Calculated properties

When hexagonal Pb3Si3N8 in P-6 is calculated with GAM, the lowest optical phonon at the zone centre (negative if imaginary) is -136.8 cm⁻¹.
We ran PBEsol on rhombohedral ordered Mg0.5Zn0.5O in R-3m and found that its lowest optical phonon at the zone centre (negative if imaginary) is 164.4 cm⁻¹, its mean electronic relative permittivity is 4.030, its long-wavelength refractive index (mean over directions) is 2.008 and its birefringence (extraordinary less ordinary index) is -0.018.
When rhombohedral CsCl3 in R-3m is calculated with PBEsol, the lowest optical phonon at the zone centre (negative if imaginary) is 39.71 cm⁻¹, the mean electronic relative permittivity is 2.421, the long-wavelength refractive index (mean over directions) is 1.556 and the birefringence (extraordinary less ordinary index) is 0.452.
When trigonal In4Sb in P-3m1 is calculated with PET-MAD-S 1.6 (machine-learned potential), the lowest optical phonon at the zone centre (negative if imaginary) is -26.45 cm⁻¹.